DFT-LDA gives KBeSb [P-6m2] a V/N of 25.7 Å3/atom.
r2SCAN meta-GGA predicts that F2Se2Sr2Zn [No. 115] (keeping the Sr2ZnTe2F2 lattice) has a calculated VBM–CBM gap of 1.95 eV.
r2SCAN meta-GGA predicts that AuBa2ClO2 [No. 166] (+2% (11-20) biaxial strain, out-of-plane dimension fixed) has an ε(0) of 9.3.
r2SCAN meta-GGA predicts that CaCu2Pb2Sc [No. 164] (under biaxial strain of +1.5% in the (0001) plane) has a unit-cell parameter a of 4.571 angstrom, a cell parameter along the c axis of 7.393 angstrom, a density of 7.778 g/cm³, a ⟨d_NN⟩ of 2.825 angstrom, a minimum first-shell distance around Ca of 3.306 angstrom and a longest Ca–X distance (X = first-shell neighbor) of 3.696 angstrom.
WC gives Ag2KRbTe2 [No. 164] an enthalpy of formation of -0.60 eV atom⁻¹.
HSE06 hybrid DFT gives Au3KNa2PSb [No. 160] a density of 6.738 g/cm³, a ⟨d_NN⟩ of 2.757 angstrom, a unit-cell parameter a of 5.946 angstrom, a cell parameter along the c axis of 20.01 angstrom, an average bond length from P to its 3 closest atoms of 2.400 angstrom and an average bond length from Sb to its 3 closest atoms of 2.696 angstrom.
DFT (PBEsol) gives O4PtSrZn [No. 10] an average ε_∞ of 4.779 and a mean long-wavelength refractive index of 2.186.
MACE-MPA-0 (machine-learned potential) predicts that Al6AsN2P2Sb [No. 1] has an enthalpy of formation of -0.59 eV atom⁻¹.
r2SCAN meta-GGA predicts that Ta3B2S [P63/mmc] has a mean density of states in a window of roughly ±0.4 eV centred on E_F of 0.306 states/eV per atom.
HSE06 hybrid DFT gives Ba2FN2 [No. 15] an enthalpy of formation of -1.51 eV atom⁻¹.
PBEsol+D3(BJ) gives CaCd3 [No. 221] (keeping the CaIn3 lattice) a mean density of states in a window of roughly ±0.2 eV centred on E_F of 0.570 states/eV per atom and a mean magnitude of the group velocity on the Fermi surface of 8.022 10⁵ m/s.
AM05 gives L21 Fe2MnSi (+1.5% axial strain along [001] at fixed cross-section) a mean density of states in a window of roughly ±0.2 eV centred on E_F of 0.996 states/eV per atom, a mean magnitude of the group velocity on the Fermi surface of 1.319 10⁵ m/s, a spin polarisation near the Fermi level of 97.41 %, a maximum site-projected spin moment of 2.477 Bohr magnetons, an energy relative to the unstrained structure of 2.044 meV/atom and a uniaxial stress (tension positive) of 4.449 GPa.